Computed values

We ran r²SCAN+U on Ba3Nb2VO9 [P-3m1] (at 300 K) and found that its lattice component of thermal conductivity (κl) is 7.2 W/(m·K), its isotopically pure κph is 7.2 W/(m·K), its lattice thermal conductivity of a polycrystal with 100 nm grains is 4.5 W/(m·K), its thermal diffusivity of the lattice is 2.9 mm²/s, its constant-volume heat capacity is 2.46 MJ/(m³ K) and its heat-capacity-weighted anharmonic phonon linewidth as a percentage of frequency is 1.7. When rutile cobalt fluoride (at 300 K) is calculated with r²SCAN+U, the lattice component of thermal conductivity (κl) is 10 W/(m·K), the isotopically pure κph is 10 W/(m·K), the lattice thermal conductivity of a polycrystal with 100 nm grains is 8.2 W/(m·K), the thermal diffusivity of the lattice is 3.4 mm²/s, the constant-volume heat capacity is 3.03 MJ/(m³ K) and the heat-capacity-weighted anharmonic phonon linewidth as a percentage of frequency is 2.4. When Cu(O2)F [C222_1] (at 600 K) is calculated with r²SCAN+rVV10, the κL along a is 7.5 W/(m·K), the b-axis lattice thermal conductivity is 1.4 W/(m·K) and the lattice thermal conductivity along the c axis is 4.0 W/(m·K). When InSiSe3 [P-31m] (at 300 K) is calculated with r²SCAN+rVV10, the lattice component of thermal conductivity (κl) is 3.4 W/(m·K), the isotopically pure κph is 3.4 W/(m·K), the lattice thermal conductivity of a polycrystal with 100 nm grains is 2.0 W/(m·K), the thermal diffusivity of the lattice is 2.2 mm²/s, the constant-volume heat capacity is 1.52 MJ/(m³ K) and the heat-capacity-weighted anharmonic phonon linewidth as a percentage of frequency is 1.8. We ran r2SCAN on LaZn3N3 [P6_3/mmc] (at 300 K) and found that its lattice component of thermal conductivity (κl) is 3.1 W/(m·K), its isotopically pure κph is 3.2 W/(m·K), its lattice thermal conductivity of a polycrystal with 100 nm grains is 2.5 W/(m·K), its thermal diffusivity of the lattice is 1.2 mm²/s, its constant-volume heat capacity is 2.63 MJ/(m³ K) and its heat-capacity-weighted anharmonic phonon linewidth as a percentage of frequency is 4.9. When Sr3Mo2N6 [Imm2] (at 600 K) is calculated with r2SCAN, the κL along a is 4.8 W/(m·K), the b-axis lattice thermal conductivity is 2.4 W/(m·K) and the lattice thermal conductivity along the c axis is 2.6 W/(m·K). We ran r2SCAN on sodium orthotitanate (Na4TiO4) [P-1] (at 600 K) and found that its κL along a is 2.1 W/(m·K), its b-axis lattice thermal conductivity is 2.1 W/(m·K) and its lattice thermal conductivity along the c axis is 2.3 W/(m·K). We ran r2SCAN on Hf3SnO8 [P2] (at 600 K) and found that its lattice component of thermal conductivity (κl) is 5.5 W/(m·K), its isotopically pure κph is 5.6 W/(m·K), its lattice thermal conductivity of a polycrystal with 100 nm grains is 4.1 W/(m·K), its thermal diffusivity of the lattice is 1.8 mm²/s, its constant-volume heat capacity is 3.15 MJ/(m³ K) and its heat-capacity-weighted anharmonic phonon linewidth as a percentage of frequency is 3.0. We ran r²SCAN+rVV10 on KInTe2 [I4/mcm] (at 300 K) and found that its κL along a is 1.1 W/(m·K), its b-axis lattice thermal conductivity is 1.1 W/(m·K) and its lattice thermal conductivity along the c axis is 3.1 W/(m·K). When beta-bismuth fluoride (at 300 K) is calculated with r2SCAN, the lattice component of thermal conductivity (κl) is 1.8 W/(m·K), the isotopically pure κph is 1.8 W/(m·K), the lattice thermal conductivity of a polycrystal with 100 nm grains is 1.7 W/(m·K), the thermal diffusivity of the lattice is 0.67 mm²/s, the constant-volume heat capacity is 2.71 MJ/(m³ K) and the heat-capacity-weighted anharmonic phonon linewidth as a percentage of frequency is 7.9. When erbium tantalate (ErTaO4) [P2/c] (at 300 K) is calculated with r2SCAN, the lattice component of thermal conductivity (κl) is 6.5 W/(m·K), the isotopically pure κph is 6.5 W/(m·K), the lattice thermal conductivity of a polycrystal with 100 nm grains is 4.6 W/(m·K), the thermal diffusivity of the lattice is 2.5 mm²/s, the constant-volume heat capacity is 2.62 MJ/(m³ K) and the heat-capacity-weighted anharmonic phonon linewidth as a percentage of frequency is 2.0. When NaLuP2S6 [P-1] (at 300 K) is calculated with r2SCAN, the κL along a is 0.68 W/(m·K), the b-axis lattice thermal conductivity is 0.72 W/(m·K) and the lattice thermal conductivity along the c axis is 0.61 W/(m·K). When Co2(AsO4)Cl [P21/m] (at 300 K) is calculated with r²SCAN+U, the lattice component of thermal conductivity (κl) is 4.1 W/(m·K), the isotopically pure κph is 4.1 W/(m·K), the lattice thermal conductivity of a polycrystal with 100 nm grains is 2.7 W/(m·K), the thermal diffusivity of the lattice is 1.8 mm²/s, the constant-volume heat capacity is 2.30 MJ/(m³ K) and the heat-capacity-weighted anharmonic phonon linewidth as a percentage of frequency is 2.6. When Mg2MnAl3S8 [R-3m] (at 600 K) is calculated with r2SCAN (remark: metallic, and in good metals electrons carry most of the heat; the lattice part leaves out scattering by electrons, so may be too high), the κL along a is 3.3 W/(m·K), the b-axis lattice thermal conductivity is 3.3 W/(m·K) and the lattice thermal conductivity along the c axis is 3.0 W/(m·K). We ran r2SCAN on tialite (aluminium titanate) (at 600 K) and found that its κL along a is 5.9 W/(m·K), its b-axis lattice thermal conductivity is 6.6 W/(m·K) and its lattice thermal conductivity along the c axis is 6.5 W/(m·K). We ran r2SCAN on scheelite-type YVO4 [I41/a] (at 300 K) and found that its lattice component of thermal conductivity (κl) is 7.5 W/(m·K), its isotopically pure κph is 7.5 W/(m·K), its lattice thermal conductivity of a polycrystal with 100 nm grains is 5.6 W/(m·K), its thermal diffusivity of the lattice is 2.9 mm²/s, its constant-volume heat capacity is 2.60 MJ/(m³ K) and its heat-capacity-weighted anharmonic phonon linewidth as a percentage of frequency is 1.6. Experiment gives YVO4 (I41/amd) a thermal conductivity of 9.5 W/(m K) (single crystal, along c, undoped, approximate literature average).